DFT results

alpha-aluminium oxide, Si atom occupying an Al lattice site adjacent to a Ge atom occupying an Al lattice site, charge +1, spin 1/2, about C1 symmetry, nucleus: O with 3 Al at 1.85 to 1.98 Å and 1 Ge at 1.95 Å, 1.95 Å from the atom with the most spin; r2SCAN on HSE06 geometries (remark: this charge is never the stable one; in a test radical the isotropic part was over 25% off the all-electron value); isotropic hyperfine parameter a for ¹⁷O: -152 MHz; anisotropic ¹⁷O hyperfine coupling constant b (A∥ = a + 2b): -21.2 MHz
monoclinic hafnium dioxide in P21/c, Sc atom occupying a Hf lattice site adjacent to a Lu atom occupying a Hf lattice site, charge -1, spin 1/2, about C1 symmetry, nucleus: O with 1 Sc at 2.10 Å, 1 Hf at 2.20 Å and 1 Lu at 2.24 Å, with the most spin; r2SCAN on HSE06 geometries (remark: this charge is never the stable one; in a test radical the isotropic part was over 25% off the all-electron value); isotropic hyperfine parameter a for ¹⁷O: -83.5 MHz; anisotropic ¹⁷O hyperfine coupling constant b (A∥ = a + 2b): -108 MHz
monoclinic zirconium oxide in P21/c, La atom occupying a Zr lattice site, charge +2, spin 3/2, about C1 symmetry, nucleus: O with 1 O at 2.10 Å and 4 Zr at 2.22 to 2.45 Å, 8.09 Å from the atom with the most spin; HSE06 (remark: a lower, rearranged state exists); isotropic hyperfine parameter a for ¹⁷O: -24.3 MHz; anisotropic ¹⁷O hyperfine coupling constant b (A∥ = a + 2b): -24.6 MHz; oxygen-17 quadrupole coupling constant (QCC): -7.34 MHz; asymmetry parameter of the electric-field-gradient (EFG) tensor: 0.04; spin-up minus spin-down electron count in the atom's Voronoi cell: 0.458 electrons; N_s↑ − N_s↓ in the atom's PAW sphere: 0.012 electrons